We ran r²SCAN on PbBiO(PO4) in P-1 (at 300 K) and found that its lattice thermal conductivity is 1.3 W/(m K), its isotopically pure lattice thermal conductivity is 1.3 W/(m K), its lattice thermal conductivity in 100 nm grains is 1.1 W/(m K), its lattice thermal diffusivity is 0.66 mm²/s, its isochoric heat capacity is 2.02 MJ/(m³ K) and its heat capacity weighted anharmonic linewidth percent of frequency is 5.6.

When cation-ordered rock salt Li3NbO4 is calculated with r²SCAN, the largest longitudinal e is 0.06 C/m², the largest longitudinal d is 0.3 pC/N, the largest shear d is 0.5 pC/N, the size of hydrostatic d is 0.0 pC/N, the largest longitudinal g is 2.0 mV m/N and the largest thickness coupling k2 is 0.0 %.

When Na4Ga3Si3O12Cl sodalite is calculated with r²SCAN, the mean phonon frequency (Na) is 188 cm-1, the mean phonon frequency (Ga) is 259 cm-1, the mean phonon frequency (Si) is 595 cm-1, the mean phonon frequency (O) is 502 cm-1 and the mean phonon frequency (Cl) is 129 cm-1.

When tetragonal CsK2PdF5 in P4/mbm is calculated with r²SCAN, the electron Frohlich coupling is 30.4 and the mean longitudinal polar phonon is 28 meV.

When trigonal BiGeSbO6 in P-31c (at a temperature of 600 K) is calculated with r²SCAN, the frequency below which heat is carried (50%) is 69 cm-1 and the frequency below which heat is carried (90%) is 371 cm-1.

We ran HSE06 + spin-orbit coupling on conduction electrons in orthorhombic Ag3PS4 in Pmn21 and found that its highest power factor over relaxation time (300 K) is 2.0 ×10¹⁰ W/(m K² s), its highest power factor over relaxation time (600 K) is 5.5 ×10¹⁰ W/(m K² s) and its highest power factor over relaxation time (900 K) is 11 ×10¹⁰ W/(m K² s).

We ran r2SCAN+U on Fr2SrV4O12 in P4/mmm and found that its rms displacement along one axis at 298 K (Fr) is 0.122 Å, its rms displacement along one axis at 298 K (Sr) is 0.096 Å, its rms displacement along one axis at 298 K (V) is 0.089 Å and its rms displacement along one axis at 298 K (O) is 0.138 Å.

We ran r²SCAN on phenacite-type Zn2GeO4 and found that its electronic permittivity is 3.30, its ionic permittivity is 4.57, its refractive index is 1.82, its birefringence is 0.035, its reflectance below the gap is 0.084 and its electronic polarisability is 9.63 Å³ per formula unit. When it is measured, the refractive index is 1.769 (hexagonal, at 589 nm, in the basal plane).

We ran r2SCAN+U on tetragonal Y2Mo2O7 in I41/a and found that its specific heat at 300 K is 0.455 J/(g K).

When HoCuGe in P63mc is calculated with r²SCAN, the plasma energy (a) is 2.4 eV and the plasma energy (c) is 1.3 eV.

We ran r2SCAN and r2SCAN+rVV10 on ReTe2 in P-1 and found that its electronic permittivity is 14.0, its ionic permittivity is 1.75, its refractive index is 3.74, its birefringence is 1.215, its reflectance below the gap is 0.334 and its electronic polarisability is 15.1 Å³ per formula unit.

We ran r2SCAN+U on rhombohedral Sr3Ni2O6 in R-3c and found that its volume is 12.7 Å³ per atom.

When conduction electrons in monoclinic KHC3O2 in P21/c is calculated with r2SCAN + spin-orbit coupling (remark: The electrons are so heavy that they may hop rather than move in bands, which the calculation assumes), the Seebeck coefficient at 600 K (doping 1e+18 per cm³) is -779 μV/K, the Seebeck coefficient at 600 K (doping 1e+19 per cm³) is -580 μV/K, the Seebeck coefficient at 600 K (doping 1e+20 per cm³) is -381 μV/K and the Seebeck coefficient at 600 K (doping 1e+21 per cm³) is -177 μV/K.

When monoclinic PdGeS3 in C2/m (at a temperature of 600 K) is calculated with r2SCAN+rVV10, the median free path (heat carriers) is 33 nm, the median speed (heat carriers) is 2.7 km/s and the median lifetime (heat carriers) is 9.9 ps.

When cubic LaNiBi in F-43m is calculated with r²SCAN, the highest phonon frequency is 150 cm-1, the highest longitudinal phonon frequency at gamma is 145 cm-1, the mean phonon frequency is 103 cm-1, the Debye temperature of the mean phonon frequency is 198 K, the widest phonon gap is 0 cm-1 and the zero point energy is 19.2 meV/atom.

When orthorhombic C12H8CdN10S2 in Aea2 is calculated with r2SCAN+rVV10, the vibrational free energy (50 K) is 176 meV/atom, the vibrational free energy (100 K) is 174 meV/atom, the vibrational free energy (200 K) is 166 meV/atom, the vibrational free energy (298 K) is 154 meV/atom, the vibrational free energy (600 K) is 96 meV/atom and the vibrational free energy (1000 K) is -22 meV/atom.